Compound; Symmetry; System; Method; Remark; Result
chalcopyrite MgSnAs2; I-42d; (110) facet; HSE06, as a correction to r2SCAN+rVV10; about 0.3 eV less on a face of like energy; "ionisation energy by HSE06 5.48 eV; electron affinity by HSE06 4.19 eV"
ScPO4; Pnma; -; r2SCAN+U (on a learned potential's structures, which DFT didn't relax again where its forces were small, with any size correction from that potential's own relaxations); -; migration barrier for interstitial H along the easiest path 0.217 eV
Ag8Ta3Nb4SbO24; I4/mmm; (103) facet; r2SCAN meta-GGA; perhaps lowered by a distortion; surface energy 1.18 J/m²
RbInTe; Cmcm; neutral vacancy on the In sublattice (V(In)), In-rich limit; r2SCAN+rVV10; -; defect formation energy 1.51 eV
Cr5N6; P63/mcm; -; r2SCAN+U; -; "shear modulus 166 GPa; Young's modulus 400 GPa"
ErNiSb; P63/mmc; -; r2SCAN meta-GGA; -; "density 9.44 g/cm³; energy above competing phases 128 meV/atom; states at Fermi level 0.37 per eV per atom"
K2PbIn2O6; Cmcm; (001) facet; r2SCAN meta-GGA; -; surface energy 0.46 J/m²
Cd3BeS4; P-43m; (110) facet; r2SCAN+rVV10; -; surface energy 0.60 J/m²
ScSe2S; Cmcm; -; r2SCAN+D4; -; "shear modulus 31 GPa; Young's modulus 79 GPa"
Sn3WO6; C2/c; -; DD-RSH-CAM with spin-orbit coupling; -; calculated excess of the least direct gap over the band gap by DD-RSH-CAM 0.00 eV
SrSe3; P-421m; (301) facet; r2SCAN meta-GGA; -; surface energy 0.37 J/m²
K2Te2O5; P21/c; -; HSE06 hybrid DFT; -; calculated band gap 4.64 eV
AgIn2AsSe2; I-4m2; -; the study of doping limits (r2SCAN+rVV10, against HSE06's band edges); -; "n-type doping limit below the conduction-band bottom -0.39 eV; p-type doping limit above the valence-band top 0.37 eV"
Y3ScO6; Ia-3; -; r2SCAN meta-GGA; -; "density 4.79 g/cm³; energy above competing phases 29 meV/atom; cohesive energy 7.19 eV/atom"
Hf2NbC3; P-3m1; -; r2SCAN+rVV10; -; volume 12.0 Å³ per atom
TaSe4; P4/mcc; -; r2SCAN+rVV10; -; "elongation of the equilibrium shape 2.11; flatness of the equilibrium shape 1; share of the equilibrium shape on its main form of face 41 %; mean surface energy of the equilibrium shape 0.273 J/m²; formation energy of a 5 nm particle -0.516 eV per atom; sphericity of the equilibrium shape 0.87"